DFT results

We ran LDA on a (110) slab of GeSiO4 (space group I4_1md) (6.5 Å thick film) and found that its electron affinity is 5.83 eV.
We ran r2SCAN on a freestanding sheet of TlIn2I3 and found that its electron affinity is 2.50 eV.
We ran PBEsol on a (11-20) slab of Hg2Zn3S5 (space group R3m) (5.9 Å thick film) and found that its electron affinity is 4.19 eV.
We ran PBEsol on a (11-20) slab of Cd2SeTe (space group P3m1) (4.4 Å thick film) and found that its electron affinity is 3.52 eV.